DFT results

When a free-standing (112) slab of tetragonal (P42/nmc) Hf0.5Zr0.5O2 with 8 cation layers (Miller indices referred to a 3.6 × 3.6 × 5.2 Å cell, alternating Hf and Zr planes, 2 O each replaced by 2 F per surface per 37 Å² cell) is calculated with one-shot HSE06 on r2SCAN+rVV10 orbitals and geometries (remark: not checked against measurements; it may have no barrier to the lower form; only metastable), the γ_surf (mean of both faces, relative to the crystal and free HF and H2O at 0 K) is -0.7 J/m² and the ΔE vs. bulk m-phase (P21/c) and free HF and H2O at 0 K is -69.0 meV per cation.